1. Hf2NiAl3 (P63/mmc, No. 194), Mo_Hf, site fraction 1/12: optB86b-vdW (remark: doubtful: it includes the strain energy of another functional's geometry) substitution energy E_sub 0.42 eV
2. CaYPd6 (P4/mmm, No. 123): r²SCAN length of lattice vector a 4.099 Å, cell parameter along the c axis 8.172 Å
3. C6NH6Br3 (P21/m, No. 11), neutral V_C (site 6 of 6), 32-atom host supercell, chemical potentials taken from the elemental phases: r2SCAN+D3(BJ) defect formation energy 4.07 eV
4. MgNiP (100) (P4/nmm, No. 129), 9.4 Å thick film: HSE (remark: doubtful: it includes the strain energy of another functional's geometry) surface formation energy 1.15 J m⁻²
5. NaGdSe2 (R-3m, No. 166): MACE-MPA-0 (machine-learned potential) V/N 26.7 Å^3/atom
6. Zr5RhZn4 (110) (P4/mmm, No. 123), 9.4 Å thick film: BEEF-vdW work function Φ 4.16 eV
7. Ga2Al2NP3 (11-20) (R3m, No. 160), 9.2 Å thick film: r²SCAN valence band maximum below the vacuum level 5.52 eV
8. Cd2ZnTe3 (Pm, No. 6): HSE12 calculated largest Eg near the Fermi energy 1.919 eV, calculated energy gap between occupied and unoccupied states 1.919 eV
9. Cd4Hg3ZnS8 (Pm, No. 6), In_Hg (site 3 of 3), dopant: In, 8.33%: r²SCAN length of lattice vector a 10.11 Å, b-axis lattice constant 4.123 Å, cell parameter along the c axis 10.14 Å, mean distance between the dopant and its 4 nearest neighbours 2.494 Å, atomic volume change ΔΩ/Ω0 0.497 %
10. Ag4CuIn (P4/mmm), (110) surface, 4.2 Å film: r2SCAN+D3(BJ) work function Φ 4.40 eV
11. Ruddlesden-Popper Ba2ZrO4 (I4/mmm), (100) surface, 6.3 Å film: r2SCAN+D3(BJ)-ATM valence band maximum below the vacuum level 3.73 eV
12. La2Pt2GaGe5 (Amm2, No. 38): GGA-PBEsol formation enthalpy -0.82 eV per atom
13. SrAgCrTe3 (010) (P21/m, No. 11), 8.4 Å thick film: HSEsol calculated VBM–CBM gap 0.49 eV
14. Sr2Pd2Zn3 (C2/m, No. 12): GGA-PBEsol mean density of states in a window of roughly ±0.4 eV centred on EF 0.437 states/eV per atom
15. LiAgHgSiSe4 (Pc): r²SCAN (remark: doubtful: it includes the strain energy of another functional's geometry) mixing enthalpy with respect to Pmn21 Li2HgSiSe4 and Pmn21 Ag2HgSiSe4 -1.014 meV/atom
16. IrCo2Ni2Al5 (P4mm): HSE mean density of states in a window of roughly ±0.2 eV centred on EF 0.238 states/eV per atom, spin polarisation in the vicinity of the Fermi level -4.35 %, largest atomic spin magnetic moment 1.274 μ_B